DFT results

Compound  Symmetry  Case  Functional  Remark  Result
sinoite (Si2N2O)  -  carbon–carbon complex (C_{N}–C_{N}), charge +1, spin 1/2, about C1 symmetry, nucleus: Si with 1 O at 1.59 Å, 1 N at 1.70 Å and 2 C at 1.82 to 1.84 Å, 1.82 Å from the atom with the most spin  DFT-HSE06  this charge is never the stable one; the isotropic part lacks core polarization  Si-29 contact hyperfine constant 13.7 MHz; axial component b of the ²⁹Si hyperfine tensor (A∥ = a + 2b) -1.51 MHz
subsurface H interstitial at the Ru(10-15) stepped surface  -  1.0 H atoms/nm², lowest-energy site 2.15–4.3 Å below the surface  rev-vdW-DF2  this method missed its lab check on pure metals  hydrogen absorption energy E_abs referenced to gas-phase 1/2 H2 (negative values are exothermic) 0.36 eV; relative energy vs. surface H 1.01 eV
Y/Ta co-substituted ZrO2 (monoclinic, P21/c) with cation fractions of 6.25% and 6.25%, respectively  -  polar-phase (001) in-plane lattice, ε_∥ = 0%, this phase in its lowest-energy epitaxial orientation, single quasirandom Zr28Y2Ta2O64 supercell  DFT-PBEsol  not checked against measurements  energy relative to the polar o-phase (Pca2_1) film -41.8 meV per formula unit
gaseous Si(OtBu)⁻  -  triplet, anion of: (tert-butoxo)silicon  ωB97M-V//ωB97X-D3(BJ)  the singlet is spin-contaminated, so the true gap is probably about twice this  ΔE_elec(singlet − triplet) 0.20 eV
amorphous InGaZnO4 (cooled at 270 K/ps)  -  O atom (bonded to 2 In and 2 Zn; 3.24 Å from the defect) at interstitial H (charge +1; as a hydroxyl; nearest metals Zn at 2.3 Å, In at 2.5 Å, Zn at 2.8 Å, In at 2.9 Å and Zn at 3.1 Å)  LAK on r2SCAN geometries  such values missed their lab check; a learned potential made the glass; the sign means little, as η is near 1  oxygen-17 quadrupolar coupling C_Q -1.56 MHz
the gas-phase dissociative electron attachment e⁻ + TaCl4(NC4H8) → TaCl4 + NC4H8⁻  -  ligand: pyrrolidino  PBE0-D3(BJ)//ωB97X-D3(BJ)  not checked against measurements  thermodynamic threshold energy at 0 K 2.83 eV
solid Al3(NMe2)3H6  -  molecular solid crystallizing in P21/c, primitive cell containing 4 formula units  rev-vdW-DF2  -  ρ_calc 1.041 g/cm³; lattice parameter along the unique axis 8.624 angstrom; lowest optical phonon frequency at q = 0 24 cm⁻¹
clean, OH-free siloxane surface of α-quartz SiO2(0001)  -  reaction MeOH → OMe* + H* (dissociative adsorption), periodic cell with a 1.44 nm² cross section  RPBE//r2SCAN+rVV10  r2SCAN+rVV10 missed its lab check on barriers; a higher saddle may lie on the way; may be largely strain; the saddle covers only part of the step; the saddle may be that of another motion  reaction barrier with respect to the adsorbed initial state 2.16 eV; TS energy relative to isolated reactants 2.23 eV
intermetallic Al5Mo  R-3c  complex of one Mo atom on an Al site and one Al vacancy  PBEsol + transition-state theory with r2SCAN vibrations  the same calculation in r2SCAN missed its lab check on diffusion in compounds  base-10 logarithm of the point-defect diffusivity (cm²/s) at 300 °C for migration within the basal plane -16.4
reaction Ta(cyclo[CCHCHCHCH])* → Ta* + cyclo[CCHCHCHCH]* on N-terminated ε-TaN(10-11)  -  -  optB88-vdW//rev-vdW-DF2  this method puts whole depositions too far uphill  reaction energy with each species adsorbed separately 0.93 eV
reaction Al(hfac)(CH3)2* → Al(CH3)2* + hfac* on Rh(111)  -  hfac: hexafluoroacetylacetonate  RPBE//rev-vdW-DF2  this method puts whole depositions too far uphill; a bond is so stretched that an adsorbate may be little more than its pieces  reaction energy with each species adsorbed separately 0.64 eV
AlP  F-43m  B on Al's site at the intrinsic stacking fault on (111), charge 0  r2SCAN (VASP)  -  relaxation volume far from the fault -20.5 Å³
gas-phase dissociative ionization e⁻ + Ge(NMe2) → Ge⁺ + NMe2 + 2 e⁻  -  -  PBE0-D3(BJ)//ωB97X-D3(BJ)  not checked against measurements  thermodynamic threshold energy at 0 K 10.96 eV
the gas-phase insertion HfCl4 + SiF2 → Hf(SiClF2)Cl3  -  -  ωB97M-V//ωB97X-D3(BJ)  this method missed its lab check on activation energies; DFT didn't confirm the whole path  relative enthalpy ΔH of the singlet TS in step 1 of 2 at 298 K (separated reactants as zero) -36.1 kJ/mol
GdAlO3 perovskite  -  Pnma cell relaxed at zero pressure then held fixed, pseudocubic frame with a ≤ b ≤ c, single-domain state at 0 K  r2SCAN+rVV10 with PBEsol's Born charges and ε∞  -  static relative permittivity ε_r (lowest principal value) 16.8; intermediate principal static dielectric constant 17.9; maximum principal static relative permittivity 18.0
the reaction SiHN(CH3)2* → SiN(CH3)2* + H* on Ni-terminated δ-Ni2Si(100) (axes b < a < c)  -  -  harmonic transition-state theory on rev-vdW-DF2  this method missed its lab check on barriers  200 °C forward rate constant, log10(k/s⁻¹) 10.9; 300 °C forward rate constant, log10(k/s⁻¹) 11.4; 400 °C forward rate constant, log10(k/s⁻¹) 11.7; log10 of the reverse rate coefficient in s⁻¹ per surface site at 300 °C, for unit coverages of the reacting species 12.8